Calculated properties

When the 12 non-hydroxyl O atoms (those within 4 Å of the defect) at interstitial H (charge -1; as a hydroxyl; nearest metals In at 2.5 Å, Ga at 2.5 Å, Ga at 2.6 Å, Zn at 2.6 Å and In at 3.1 Å) in amorphous InGaZnO4 of low density (5.53 g/cm³) is calculated with r2SCAN (remark: not checked against measurements; a learned potential made the glass; metals trap two of the electrons, and in HSE06 such forms are almost never as stable as charge +1; includes a lasting rearrangement of the glass; without the cell's charged background, about 0.2 eV higher per unit of positive charge), the mean O 1s ΔBE (initial state, same atoms, defective minus defect-free) is 0.06 eV.